DFT results

F-terminated Si(100)-(2×1), one F per dimer atom, etch step (*Si)2GeF2 → the surface without it + GeF2(g) (GeF2 leaving; once the site has reacted with 1 F2; Ge in place of the reacting Si atom), 1.18 nm² cell; rev-vdW-DF2//r2SCAN+rVV10 (remark: not checked against measurements); reaction energy excluding product desorption: 1.32 eV
gaseous ReO3F, name: fluorotrioxorhenium; ωB97M-V without VV10//ωB97X-D3(BJ); μ: 1.06 D
hydroxylated (-111) surface of monoclinic HfO₂, bearing 2.3 terminal and 2.3 bridging OH groups per square nanometre, reaction O-Hf(NMe2)3* + O3 → O-Hf(NMe2)2(NMeCH2-OOOH)* (oxidant's insertion; following O-H* + Hf(NMe2)4 → O-Hf(NMe2)3* + HNMe2; the grafted Hf is bonded to two O of the surface), 1.31 nm² cell; r2SCAN+rVV10; interatomic distance of the newly created C-O bond in the reaction product: 1.45 angstrom; interatomic distance of the newly created H-O bond in the reaction product: 0.99 angstrom
H-covered InN(0001)-(2×2) surface with N adatoms, reaction H(g) + H* → H2(g) (abstraction by a radical) at a surface N adatom, 1.30 nm² cell; r2SCAN+rVV10 (remark: not checked against measurements); adsorption energy prior to reaction, negative for binding: -0.06 eV; reaction energy from separated reactants to separated products: 0.09 eV; reaction energy excluding product desorption (separated reactants to adsorbed products): 0.04 eV; desorption energy of the volatile product: 0.05 eV
the gas-phase dissociative ionization e⁻ + CHFBr2 → CHFBr⁺ + Br + 2 e⁻; r2SCAN-D4//ωB97X-D3(BJ); thermochemical reaction threshold ΔE(0 K): 11.06 eV
amorphous InGaZnO4 (cooled at 3 K/ps), O atom (bonded to 2 In and 2 Zn; 3.41 Å from the defect) at interstitial H (charge +1; as a hydroxyl; nearest metals Zn at 2.4 Å, In at 2.6 Å, In at 2.7 Å, Zn at 2.9 Å and Zn at 3.0 Å); HSE06 on r2SCAN geometries (remark: such values missed their lab check; a learned potential made the glass); C_Q(¹⁷O): 2.10 MHz
the reaction Ta(N(CH3)2)5(g) + 2 SiCl4(g) + 3/2 H2(g) → TaSi2(s) + 5 HCN(g) + 5 CH4(g) + 8 HCl(g); ωB97M(2) with measured sublimation enthalpies and rev-vdW-DF2's formation energy of the solid (remark: the same calculation in ωB97M-V missed its lab check); reaction enthalpy ΔH at T = 298 K: 9.96 eV
reaction Ru(cymene)(chd)* → Ru(chd)* + cymene* on Ru(0001) precovered with 0.6 cymene per nm², 1.59 nm² cell, chd: 1,3-cyclohexadiene, cymene: p-cymene; harmonic transition-state theory on rev-vdW-DF2 (remark: this method missed its lab check on clean surfaces' barriers; the barrier may be too high, as the path starts above the reactants' lowest state; may be too fast, as any rise to the separated fragments isn't counted); log10(k1/s⁻¹), forward step, T = 200 °C: 3.4; log10(k1/s⁻¹), forward step, T = 300 °C: 5.1; log10(k1/s⁻¹), forward step, T = 400 °C: 6.3
fluorinated beta-Ga₂O₃(010), 11.6 F/nm², reaction GaI2* + F* → Ga vacancy + GaFI2(g) at a top Ga atom (originally bonded to 3 F and 2 O), 1.37 nm² cell; HSE06-D3(BJ)//r2SCAN+rVV10 (remark: not checked against measurements; a state may be metastable; the surface is metastable, as it has a lower form); energy cost of releasing the etch product from the surface into the gas phase: 3.91 eV
gaseous Zn(OH)(iPr-amd), name: (N,N'-diisopropylacetamidinato)(hydroxo)zinc; ωB97M-V//ωB97X-D3(BJ) (remark: not checked against measurements; the ion is at best metastable; a dipole-bound anion wouldn't show in this basis); EA (adiabatic): -0.23 eV
amorphous In-Ga-Zn oxide (In:Ga:Zn = 5:1:3), O atom (bonded to 3 In and 1 Zn; 3.99 Å from the defect) at interstitial H (charge -1; as H on metal; nearest metals In at 1.9 Å, In at 1.9 Å, In at 2.5 Å, In at 2.8 Å and Zn at 3.3 Å); r2SCAN meta-GGA (remark: not checked against measurements; a learned potential made the glass; usually not the lowest form at this charge; without the cell's charged background, about 0.2 eV higher per unit of positive charge; with the core hole its sign may differ); initial-state ΔBE(O 1s) vs. the O mean in the defect-free film: -0.01 eV; O 1s binding energy shift in the initial-state approximation, relative to the same atom without the defect: 0.02 eV
the reaction Nb(CH3)3Cl2* + SiCl3* → Nb(CH3)3Cl* + SiCl4* on Si-terminated NbSi2(10-12); r2SCAN+rVV10//rev-vdW-DF2 (remark: this method puts whole depositions too far uphill); ΔrE for separately adsorbed species: 0.30 eV
fluorine substituting for oxygen in amorphous indium gallium zinc oxide (In:Ga:Zn = 5:1:6), at an O site originally bonded to Zn at 1.97 Å, In at 2.05 Å, In at 2.12 Å, Zn at 2.33 Å, Fermi level at the conduction band minimum, against ½F2 and ½O2; HISS (remark: a learned potential made the glass; not checked against measurements; one site in one model; includes a lasting rearrangement of the glass); E^f (q = -1): 1.35 eV
AlHMe2 adsorbed on bare Cu(111), coverage 1.14 per nm², intact; r2SCAN+rVV10; adsorbate charge state from Bader charge analysis (net charge, electron gain negative): 0.23 e; Δφ upon adsorption: -0.21 eV
SiClI₃ on tetragonal WSi₂(112) with Si termination; RPBE//rev-vdW-DF2 (remark: the same calculation in rev-vdW-DF2 missed its lab check; an adsorbate has partly split); chemisorption or physisorption energy (negative if bound): 0.10 eV; formation energy relative to HCl(g), SiH₄(g), HI(g) and H₂(g): -2.30 eV
WO3 (P21/c), interstitial F; DD-RSH-CAM (remark: a lower state may be missing; this method missed its lab check); charge-state transition level (1-/1+) referenced to the VBM: 2.40 eV; charge-state transition level (1-/1+) under the CBM: 1.47 eV